r²SCAN predicts that Cu2PS4 in I-42m, no. 121 has a largest local moment of 0.20 μ_B, a magnetisation μ0M of 0.07 T, a magnitude of the spin polarisation P at the Fermi energy of 64 % and a FM stabilisation energy against the most favourable competing order of 8 meV per magnetic atom.
Meep, on r2SCAN gives FeSi-type cobalt monosilicide an image contrast of the mask's dense lines of 97.6 % and a mask-induced best-focus difference between two pitches of 5.6 nm.